First-principles data

A surface O atom (bonded to Ge, and to Zr of the adsorbate; level with the adsorbate-free surface's top heavy atom) beside the adsorbed product of the step O-H* + Zr(NMe2)4 → O-Zr(NMe2)3* + HNMe2 on Ge(100)-(2×1), with one OH and one H on each dimer, and every OH on the same side of the row (coverage 0.78 per nm²) was studied in r²SCAN+rVV10 (remark: the product may have lower forms), where its O–Ge bond length equals 1.77 angstrom and its O–Zr(ads) bond length equals 1.96 angstrom.